| Formula | Space group | System | Method | Result |
|---|---|---|---|---|
| Co<sub>2</sub>RuSi | Fm-3m | using the Co<sub>2</sub>FeSi cell parameters | PBEsol | mean distance to the closest neighbouring atom 2.404 Å; mean distance d<sub>avg</sub> of the 8 nearest atoms from the Ru site 2.404 Å |
| La<sub>3</sub>YO<sub>6</sub> | Pm | (001) biaxial strain, ε<sub>∥</sub> = -1.5%, ε<sub>⊥</sub> = 0 | r²SCAN | mean distance to the closest neighbouring atom 2.332 Å; minimum first-shell distance around Y 2.227 Å; longest Y–X distance (X = first-shell neighbor) 2.241 Å |
| PdMoTe<sub>4</sub> | P-3m1 | using the PtMoTe<sub>4</sub> cell parameters | rev-vdW-DF2 | mean distance to the closest neighbouring atom 2.732 Å; mean distance d<sub>avg</sub> of the 6 nearest atoms from the Pd site 2.679 Å |
| paraelectric LiNbO3 | R-3c | -1.5% biaxial strain in the (11-20) plane, other dimensions held | PBEsol | mean distance to the closest neighbouring atom 1.936 Å; minimum first-shell distance around Nb 1.963 Å; longest Nb–X distance (X = first-shell neighbor) 1.973 Å |
| HfTi<sub>7</sub>Si<sub>8</sub> | Fmmm | (100) biaxial strain, ε<sub>∥</sub> = +3%, ε<sub>⊥</sub> = 0 | r²SCAN | mean distance to the closest neighbouring atom 2.660 Å; minimum first-shell distance around Ti 2.625 Å; longest Ti–X distance (X = first-shell neighbor) 2.990 Å |
| tetragonal barium titanate | P4mm | +1% [001] uniaxial strain, lateral dimensions fixed | PBE | mean distance to the closest neighbouring atom 2.091 Å; minimum first-shell distance around O 1.816 Å; longest O–X distance (X = first-shell neighbor) 2.006 Å |
| rutile TiO2 | P42/mnm | +1.5% biaxial strain in the (100) plane, other dimensions held | PBE | mean distance to the closest neighbouring atom 1.976 Å; minimum first-shell distance around O 1.976 Å; longest O–X distance (X = first-shell neighbor) 2.027 Å |
| SnGeTe<sub>2</sub> | P4/mmm | (001) biaxial strain, ε<sub>∥</sub> = +3%, ε<sub>⊥</sub> = 0 | r²SCAN | mean distance to the closest neighbouring atom 3.090 Å; minimum first-shell distance around Te 3.090 Å; longest Te–X distance (X = first-shell neighbor) 3.184 Å |
| CsKCl<sub>2</sub> | R-3m | (0001) biaxial strain, ε<sub>∥</sub> = +1%, ε<sub>⊥</sub> = 0 | PBEsol | mean distance to the closest neighbouring atom 3.255 Å; minimum first-shell distance around K 3.198 Å; longest K–X distance (X = first-shell neighbor) 3.198 Å |
| BaCaHfZrO<sub>6</sub> | F-43m | using the SrCaHfZrO<sub>6</sub> cell parameters | r²SCAN | mean distance to the closest neighbouring atom 2.219 Å; mean distance d<sub>avg</sub> of the 12 nearest atoms from the Ba site 2.906 Å |
| VPtSi | F-43m | using the VRuSi cell parameters | PBEsol | mean distance to the closest neighbouring atom 2.450 Å; mean distance d<sub>avg</sub> of the 8 nearest atoms from the Pt site 2.450 Å |
| FeSi-type ruthenium monosilicide | P2<sub>1</sub>3 | (001) biaxial strain, ε<sub>∥</sub> = +1.5%, ε<sub>⊥</sub> = 0 | PBEsol | mean distance to the closest neighbouring atom 2.390 Å; minimum first-shell distance around Ru 2.390 Å; longest Ru–X distance (X = first-shell neighbor) 2.906 Å |
| aluminum tantalate | C2/m | (001) biaxial strain, ε<sub>∥</sub> = -3%, ε<sub>⊥</sub> = 0 | PBEsol | mean distance to the closest neighbouring atom 1.827 Å; minimum first-shell distance around Ta 1.805 Å; longest Ta–X distance (X = first-shell neighbor) 2.255 Å |
| Ga<sub>2</sub>SeS | P-6m2 | - | PBE+D3(BJ) | mean distance to the closest neighbouring atom 2.407 Å; a 3.682 Å; mean distance d<sub>avg</sub> of the 4 nearest atoms from the Ga site 2.418 Å |
| La<sub>2</sub>YLuO<sub>6</sub> | Pm | -3% [001] uniaxial strain, lateral dimensions fixed | PBE | mean distance to the closest neighbouring atom 2.264 Å; minimum first-shell distance around La 2.315 Å; longest La–X distance (X = first-shell neighbor) 2.693 Å |
| Ca<sub>2</sub>Cu<sub>6</sub>P<sub>5</sub> | I4/mmm | (001) biaxial strain, ε<sub>∥</sub> = +2%, ε<sub>⊥</sub> = 0 | PBE | mean distance to the closest neighbouring atom 2.478 Å; minimum first-shell distance around Ca 3.087 Å; longest Ca–X distance (X = first-shell neighbor) 3.229 Å |